Simulation summary

Crystal & Space group & System & Method & Remark & Result \\
\hline
CoBa2B2O6 & C2/m & (010) face, d_slab = 7.9 Å & r²SCAN+rVV10 & not the ground state & max. atomic spin moment m_s 2.631 Bohr magnetons \\
ordered Rb0.5K1.5CuAs & Pm & V_Rb (q = 0), 32-atom host supercell & RS-DDH & doubtful: the run may have ended in a false, metastable or unconverged electronic or spin state & calculated largest eigenvalue gap in the neighborhood of the Fermi level 0.934 eV; max. atomic spin moment m_s 0.164 Bohr magnetons \\
ordered In0.2Ga0.8As0.4Sb0.6 & I-4m2 & - & PBEsol & - & volume per atom 27.2 Å³/atom \\
RuCoCu2 & P4/mmm & - & r2SCAN & - & unit-cell parameter a 2.518 Å; unit-cell parameter c 7.663 Å \\
GaYGe & P3m1 & (11-20) face, d_slab = 4.1 Å & HISS & - & density of electronic states g(E) within roughly 0.2 eV on either side of the Fermi level 0.405 states/eV per atom \\
MgMoN2 & P63/mmc & Ga substituting for Mo, 12.5% Ga & r²SCAN+D3(BJ) & - & calculated largest eigenvalue gap in the neighborhood of the Fermi level 0.302 eV; calculated ε(lowest unoccupied) − ε(highest occupied) 0.000 eV \\
CdHg4ZnS6 & Cm & (010) surface, 18.4 Å film & PBEsol & - & calculated VBM–CBM gap 0.56 eV \\
Pd2MgCa2 & Immm & (010) face, d_slab = 11.7 Å & SCAN+rVV10 & - & work function Φ 3.33 eV \\
ZnRu2La6 & C2/m & Ga_Zn, 1 out of 4 & WC & doubtful: it includes the strain energy of another functional's geometry & substitutional energy -0.69 eV \\
ZnCoRhTi & F-43m & - & r²SCAN+rVV10 & - & formation energy per atom -0.55 eV/atom \\
Cd3Hg3SeTe5 & Cm & - & r2SCAN & - & unit-cell parameter a 23.84 Å; b-axis length 4.613 Å; unit-cell parameter c 7.950 Å; lattice angle β of the conventional cell 109.3 ° \\
ScPtPdIn & F-43m & (110) surface, 6.9 Å film & HISS+SOC & - & calculated VBM–CBM gap 0.00 eV \\
Co8N & Fm-3m & (111) face, d_slab = 8.2 Å & r2SCAN & - & net magnetization 1.53 μB per atom \\
AlMn & - & slab model of the (100) surface, ~8 Å thick, indexed on the ordered crystal's axes & optB86b-vdW+SOC & - & net magnetization 1.20 μB per atom \\
WNb2ZrN4 & P3m1 & - & optB88-vdW & - & density of electronic states g(E) within roughly 0.4 eV on either side of the Fermi level 0.315 states/eV per atom \\
Cr2CoSe4 & C2/m & (110) face, d_slab = 6.8 Å & r2SCAN & - & specific surface energy 0.74 J/m^2 \\
CdSnSb2 & I-42d & (110) surface, 18.4 Å film & SCAN+rVV10 & doubtful: the gap is so narrow that the bands may be crossed or inverted & calculated direct band gap 0.226 eV \\
Ni2CoV3 & P4/mmm & (101) face, d_slab = 9.8 Å & r2SCAN & - & density of electronic states g(E) within roughly 0.2 eV on either side of the Fermi level 1.185 states/eV per atom \\
ordered La2AsTe0.5S0.5 & Imma & - & PET-OMAD-S (machine-learned potential) & - & lowest zone-centre optic mode frequency (negative when imaginary) 52.16 1/cm \\
Cu2Ni7La3 & C2/m & - & r2SCAN & - & unit-cell parameter a 8.787 Å; b-axis length 5.077 Å; unit-cell parameter c 8.746 Å; density 8.626 g cm⁻³; average distance from each atom to its closest neighbor 2.595 Å; lattice angle β of the conventional cell 109.6 ° \\
RuSbAs & P21/c & (110) surface, 12.4 Å film & LDA & doubtful: it includes the strain energy of another functional's geometry & specific surface energy 1.79 J/m^2 \\
La4Mg3Ge & P4/mmm & - & mBEEF & - & density of electronic states g(E) within roughly 0.4 eV on either side of the Fermi level 0.912 states/eV per atom \\
Al3NiRu2 & P4/mmm & (110) face, d_slab = 6.3 Å & MGGAC & - & density of electronic states g(E) within roughly 0.2 eV on either side of the Fermi level 0.462 states/eV per atom \\
Ni2RhSc4 & R-3m & (0001) face, d_slab = 7.2 Å & r2SCAN & - & average distance from each atom to its closest neighbor 2.684 Å; extent of the slab's atomic coordinates along the surface normal 5.447 Å; minimum nearest-neighbour distance 2.654 Å \\